Simulation summary

Compound	Case	Method	Magnetic moment summed over the atomic spheres of the Al(OH) at 79.76 fs [Bohr magnetons]	Magnetic moment summed over the atomic spheres of the Al(OH) at 104.53 fs [Bohr magnetons]
AlN(10-10), with one OH on each top Al and one H on each top N	recoil ejection of Al(OH) from the surface, kick along the outward normal to the group Al(OH) as a whole, which has 3 Al-N bonds to the surface and whose Al lies 2.16 Å below the highest atom, 0.93 nm² cell at 0 K, one trajectory after a recoil of 15.55 eV	r2SCAN molecular dynamics	0.15	0.00